Simulation summary

* decomposition of surface-bound N2H4 to surface-bound NH2NH and H on Mo(110) with 3.6 coadsorbed Br atoms per nm², A = 1.12 nm²: harmonic transition-state theory on RPBE//rev-vdW-DF2 (remark: any barrier to entering the layer is left out) log10 of the reactive sticking coefficient at 300 °C, neglecting site blocking by the layer -1.8
* reaction Rh(CH2CHCH2)3* + O* → Rh(CH2CHCH2)2* + CH2CHCH2O* on Rh(111) precovered with 5.7 CO per nm², A = 1.57 nm²: rev-vdW-DF2 (remark: this method puts whole depositions too far uphill) reaction energy E_rxn, non-interacting separate adsorbates -1.44 eV
* the reaction ScCl3* → ScCl2* + Cl* on Al/Sc-terminated Al3Sc(111) precovered with 10.3 Sc per nm², 1.16 nm² cell: harmonic transition-state theory on r²SCAN+rVV10//rev-vdW-DF2 (remark: the same calculation in rev-vdW-DF2 missed its lab check on clean surfaces' barriers; may include the slab's own magnetism; it may split as it lands; may be too fast, as any rise to the separated fragments isn't counted) lg(k_fwd/s⁻¹) at 200 °C 8.2, lg(k_fwd/s⁻¹) at 300 °C 9.0, lg(k_fwd/s⁻¹) at 400 °C 9.5
* P42/nmc tetragonal Hf0.5Zr0.5O2, Sc on 6.25% of cation sites, compensating O vacancies on 1.56% of O sites, Hf15Zr15Sc2O63 SQS supercell, one configuration, matched to the polar phase's (111) plane at +1% biaxial strain, own lowest-energy orientation: r²SCAN+rVV10 effective CN of Sc 6.2, mean bond length at Sc sites 2.143 angstrom, effective CN of Hf 6.4, mean bond length at Hf sites 2.125 angstrom, effective CN of Zr 6.6, mean bond length at Zr sites 2.150 angstrom
* α-cristobalite SiO2(101) with 4.9 single silanols per nm², Nb atom (bonded to 5 O, and to O of the surface) of intact adsorbed Nb(OEt)5, coverage 0.61 per nm²: PBEsol ΔSCF on r²SCAN+rVV10 geometries (remark: not checked against measurements; less sure for a transition metal in a compound) core-level Nb 3d5/2 binding-energy shift (relative to Nb bonded to 5 O in gaseous Nb(OEt)5) 0.02 eV
* a-InGaO (In:Ga = 3:1), In atom (bonded to 6 O; 3.54 Å from the defect) at interstitial H (charge -1; as H on metal; nearest metals In at 1.8 Å, In at 2.2 Å, In at 2.5 Å, In at 3.0 Å and In at 3.1 Å): LAK on r²SCAN geometries (remark: such values missed their lab check, which had only other elements; a learned potential made the glass; usually not the lowest form at this charge; the sign means little, as η is near 1) ¹¹⁵In quadrupolar coupling constant C_Q -224 MHz
* wurtzite GaN with Gd on 8.33% of the cation sites, (0001) film at 0% biaxial strain, one quasi-random Ga44Gd4N48 cell: HSE06 on r²SCAN+rVV10 geometries (remark: this method missed its lab check; 4f levels left out) calculated Eg (counting any defect levels) 3.18 eV
* wurtzite ZnO in No. 186, Au_Zn center, charge +2, spin 1/2, about Cs symmetry, nucleus: Au with 5 O at 2.01 to 2.31 Å, part of the defect, 2.31 Å from the atom with the most spin: HSE local spin population from Voronoi analysis 0.208 electrons, p-projected spin magnetization within the atom's PAW sphere 0.006 electrons, integrated d spin density inside the atomic PAW sphere 0.188 electrons
* amorphous mixed oxide of indium, gallium and zinc in the atomic proportions 4:2:3, O atom (bonded to 1 In and 1 Ga; to 2 In and 1 Ga without the defect; 3.20 Å from the defect) at an O vacancy (charge 0; the missing O was bonded to 1 In and 2 Ga; nearest metals Ga at 1.5 Å, In at 1.7 Å, Ga at 2.9 Å, In at 3.0 Å and Zn at 3.2 Å): r²SCAN (remark: not checked against measurements; a learned potential made the glass; with the core hole its sign may differ) O 1s XPS binding energy shift (initial-state approximation) referenced to the mean of all O sites in the defect-free film -0.38 eV, initial-state O 1s core-level shift (CLS) from the same atom's binding energy in the pristine structure -0.26 eV
* oxygen-deficient Y-doped rutile TiO2 (2 Ti-site Y and 1 O vacancy in 24 f.u.), lowest-energy arrangement identified, zero stress, space group P1, ideal rutile cell setting with a ≤ b: DFT-LDA (remark: not checked against measurements; the rutile cell can't hold a distortion that may lower it; the cell is polar, so this may be a frozen ferroelectric's response; undoped rutile TiO2 comes out much too soft; includes local shifts around the defects) ionic dipole moment per unit volume from formal charges 6.4 μC/cm²
* In-Ga-Zn-O in the amorphous phase, cation composition In:Ga:Zn = 1:3:6: G0W0 from r²SCAN (remark: a learned potential made the glass; larger cells give narrower gaps) calculated band gap with tail states 3.18 eV
* gaseous TaF3(OtBu), name: (tert-butoxo)trifluorotantalum: ωB97M-V//ωB97X-D3(BJ) (remark: not checked against measurements) adiabatic ionization energy (AIE) 6.34 eV
* the reaction CH3C(CH)O* → CH3CO* + CH* on Ir(211): harmonic transition-state theory on r²SCAN+rVV10//rev-vdW-DF2 (remark: the same calculation in rev-vdW-DF2 missed its lab check on barriers) lg(k_fwd/s⁻¹) at 200 °C 2.0, lg(k_fwd/s⁻¹) at 300 °C 3.9, lg(k_fwd/s⁻¹) at 400 °C 5.2, log10 kb (s⁻¹ per site, unit coverages) at 300 °C -2.1
* diffusion of the Sc vacancy along the coincidence interface of Al3Sc(111) with N-terminated WC-type TaN(0001), matched at 1:4 surface cells, rotated by 0°, TaN strained by -1.6% and -1.6%: GGA-PBEsol (remark: the same calculation in r2SCAN missed its lab check; an idealized interface) Em along [10-1] 2.52 eV, Em along [-12-1] 2.52 eV, minimum migration barrier over directions, relative to the bulk value -1.00 eV, migration barrier in the easiest direction minus the bulk's, plus the segregation energy -1.50 eV
* SiO2/GaN system (polar GaN orientations), O atom (bonded to 1 Si at 1.58 Å and 1 Ga at 1.81 Å with an angle of 133°; 2.9 Å from the defect's centre; 3.2 Å into the amorphous SiO2 from the interface at the N face (000-1) of GaN) at interstitial H (charge -1; 4.0 Å into the amorphous SiO2 from the interface at the N face (000-1) of GaN) in a stack: PBEsol ΔSCF on HSE06 geometries (remark: atoms' shifts narrowly missed their lab check; one small model of the interface; atoms move off their sites) O 1s chemical shift due to final-state effects, relative to the same atom in the defect-free system 0.15 eV
* polar o-phase (Pca21) HfO2 (100) film with 6 layers of metal ions and vacuum on both sides, c as the polar axis, adsorbate-free 1×2 supercell of area 51 Å² containing 2 Gd_Hf and 1 V_O, dopants in the first cation layer from the surface: one-shot HSE06 on r²SCAN+rVV10 orbitals and geometries (remark: not checked against measurements; the doped film is only metastable; the k-mesh can miss a band edge; 4f levels left out) ionisation potential of the dopant-side surface 7.45 eV, energy from the valence band maximum to the vacuum level at the far face 8.45 eV, dopant-side electron affinity 2.40 eV, far-side electron affinity 3.39 eV, calculated Eg (counting any surface states) 5.05 eV
* silicon nitride Si-N scission by OH⁻ with N(CH3)4⁺ (aqueous, cluster model Si(NH2)2(OH)-NHSiH3), 1 M pre-complexed etchant, +3 explicit H2O, associative route, alternative to the lowest route found: LC-ωPBE-D3(BJ)/SMD//B3LYP-D4 (remark: this method missed its lab check; ωB97M-V's Si-N barriers are far below those from measured etch rates) ΔG‡ at 25 °C (maximum rise in G from the reactants or any prior minimum) 64.0 kJ mol⁻¹
* bare Cu(111) versus amorphous SiO2 with 4.1 OH per nm², initial uptake of isopropoxodimethylaluminium after the inhibitor bis(dimethylamino)dimethylsilane (100 Pa; a layer with a one-molecule gap in each cell wherever it stays), precursor at 10 Pa: transition-state theory on optB88-vdW//r²SCAN+rVV10 (no better than guessing on published processes) (remark: r2SCAN+rVV10 missed its lab check on sticking probabilities; first steps on ideal surfaces, not a film's selectivity; one patch of a glass that a learned potential made; the reference surface relaxed to a lower form; the slab has a lower form; this approach missed its lab check on selectivity; uptake on Cu(111) may be too high; uptake on SiO2 may be too high) log10 of the Cu(111)/SiO2 uptake rate ratio at 150 °C -0.1, log10 of the Cu(111)/SiO2 uptake rate ratio at 250 °C -0.5
* bare W(110), reaction Hf(OtBu)4 → C16H35HfO4* + H* (by C-H scission; Hf(OtBu)4 = tetrakis(tert-butoxo)hafnium) at a full inhibitor layer of butanal (bound by butanal → C4H7O* + ½ H2; 4.0 per nm²), 1.48 nm² cell: r²SCAN+rVV10 TS bond length of the reacting C–H pair 1.68 angstrom, TS bond length of the reacting H–W pair 1.84 angstrom, TS bond length of the reacting C–W pair 2.38 angstrom
* Cl dopant at the O site of amorphous In-Zn-O with cation ratio In:Zn = 1:2, site-averaged value: HISS (remark: a learned potential made the glass; not checked against measurements; some of its traps are shallow in r2SCAN, and may ionise in a larger cell) (+1/-1) thermodynamic transition level below the conduction band edge -0.63 eV
* pristine Cu(111), reaction [C5H7O2]* + Zr(NMe2)4 → NMe2* + [C5H7O2]Zr(NMe2)3* (Zr(NMe2)4 = tetrakis(dimethylamido)zirconium) at a full inhibitor layer of acetylacetone (enol) (bound by Hacac → C5H7O2* + ½ H2; 2.7 per nm²), less one molecule per cell,, supercell area 1.48 nm², p_gas = 10 Pa: transition-state theory on r²SCAN+rVV10 (remark: not checked against measurements; a product has no bond to the surface, and might desorb; from a constrained structure, not a true saddle; the product can fall back, so it assumes a further step that takes 1 s; with estimated vibrations) log10(net TOF / s⁻¹) at 150 °C, without competing reactions 4.1, log10(net TOF / s⁻¹) at 250 °C, without competing reactions 0.7, log10(net TOF / s⁻¹) at 350 °C, without competing reactions -2.2
* wurtzite GaN in No. 186, Cu_Ga center, charge +1, spin 3/2, about C3v symmetry, nucleus: N with 1 Cu at 1.96 Å and 3 Ga at 1.97 to 1.98 Å, 1.96 Å from the atom with the most spin, mean of 3 alike: PBEsol on HSE06 geometries isotropic ¹⁴N hfcc 6.22 MHz, nitrogen-14 anisotropic hyperfine parameter (A∥ − a)/2 3.41 MHz, e²Qq/h (¹⁴N) 0.77 MHz, local spin population from Voronoi analysis 0.332 electrons
* VSi2 in P6222, free-standing 0.21 nm thick (0001) film, 1 atomic layer: r²SCAN (remark: this method missed its lab check on elements' work functions; magnetic here, unlike the bulk, perhaps spuriously) workfunction ϕ 4.67 eV
* vanadium on W's site beside O on Se's site in free-standing monolayer 2H-WSe2: HSE (remark: such values missed their lab check) (0/-1) thermodynamic transition level above the valence band edge 0.75 eV, (0/-1) thermodynamic transition level below the conduction band edge 1.33 eV, absolute (0/-1) transition level (vacuum level = 0) -4.73 eV
* (012) twin boundary in C54-structured TiSi2, with a the shortest axis and c the longest: r²SCAN (remark: not checked against measurements) work of separation 2.82 J m-2
* amorphous mixed oxide of indium, gallium and zinc in the atomic proportions 10:1:1, H atom (neighbours Zn at 1.83 Å (which has 5 O), In at 2.44 Å (5 O); nearest O at 2.24 and 2.49 Å) with the most spin in its sphere at interstitial H (charge 0; as H on metal; nearest metals Zn at 1.8 Å, In at 2.4 Å, Ga at 2.7 Å, In at 3.0 Å and Ga at 3.1 Å): r²SCAN (remark: a learned potential made the glass; this form is never the stable one in HSE06) ¹H Fermi contact hyperfine coupling 1033 MHz, ¹H hyperfine interaction along the principal axis of weakest coupling 1029 MHz, principal hyperfine parameter Aii of ¹H (second largest in magnitude) 1034 MHz, principal hyperfine parameter Aii of ¹H (largest in magnitude) 1037 MHz
* amorphous In-Ga-Zn oxide (In:Ga:Zn = 3:2:1), H atom (of a hydroxyl; nearest O at 0.967 and 2.72 Å; its O has Ga at 1.91 Å (which has 5 O), In at 2.24 Å (6 O)) at an O vacancy holding two H (charge +2; as one H on metal and a hydroxyl; the missing O was bonded to 2 In and 1 Zn; nearest metals In at 1.9 Å, Zn at 2.3 Å, In at 2.6 Å, Ga at 2.9 Å and Ga at 3.3 Å): HSE06 on r²SCAN geometries (remark: such values missed their lab check, which had only other elements; a learned potential made the glass) ²H quadrupole coupling constant C_Q 0.301 MHz, EFG asymmetry parameter η 0.06
* amorphous InGaZnO4 (cooled at 270 K/ps), O atom (neighbours Ga at 1.93 Å (which has 6 O), Ga at 1.95 Å (5 O), In at 2.18 Å (5 O)), defect-free, quenched sample 1, 1 eV broadening, energy scale calibrated to ZnO's measured peak: r²SCAN with half a core hole (remark: such values missed their lab check; a learned potential made the glass) oxygen K-edge XAS onset (0.25 Mb cross-section threshold) 531.50 eV, O K-edge absorption centroid position in the 528–548 eV window 539.27 eV, oxygen K-edge absorption peak energy (1st of 4 peaks) 533.5 eV, O K-edge photoabsorption peak location (no. 2 of 4) 536.7 eV, O K-edge XAS peak energy E_peak (3rd of 4) 540.0 eV, O K-edge XAS peak position (4th of 4 peaks) 547.1 eV
* CuCl2 (bulk) in C2/m, etch reaction CuCl2(s) + 2 pyridine(g) → CuCl2(py)2(g) (py = pyridine): r²SCAN+rVV10 overall reaction energy per atom removed -0.37 eV
* NiAl in Pm-3m, free-standing 0.74 nm thick (111) film, 9 atomic layers, both faces Al-terminated, with 7.1 F atoms/nm² adsorbed in an ordered layer on the top face, 300 K, current along [10-1], by projection on atomic spheres: r²SCAN proportion of the total ballistic conductance G_bal in atomic plane 6 from the top (a plane of nickel) 25.9 %, proportion of the total ballistic conductance G_bal in atomic plane 7 from the top (a plane of aluminum) 2.6 %, proportion of the total ballistic conductance G_bal in atomic plane 8 from the top (a plane of nickel) 19.2 %, proportion of the total ballistic conductance G_bal in atomic plane 9 from the top (a plane of aluminum) 3.9 %
* YAG (Y3Al5O12), Ta_i center, chemical potentials referenced to the elemental phases: HSE (remark: a lower state may be missing; a hybrid suits this metal reservoir poorly; not checked against measurements) formation energy (EF = Eg/2) 3.92 eV, defect charge state q (EF at midgap) 4 e, charge-state +4 formation energy (EF at the VB maximum) -8.66 eV, charge-state +3 formation energy (EF at the VB maximum) -4.76 eV, charge-state +2 formation energy (EF at the VB maximum) -0.21 eV, charge-state +1 formation energy (EF at the VB maximum) 4.92 eV
* a-InGaO (In:Ga = 1:1), In atom (bonded to 5 O; to 6 O without the defect; 2.72 Å from the defect) at an O vacancy (charge 0; the missing O was bonded to 2 In and 1 Ga; nearest metals Ga at 1.5 Å, In at 1.7 Å, In at 2.7 Å, Ga at 3.1 Å and Ga at 3.2 Å): r²SCAN (remark: such values missed their lab check, which had only other elements; a learned potential made the glass) ¹¹⁵In quadrupolar coupling constant C_Q 336 MHz, EFG asymmetry parameter η 0.44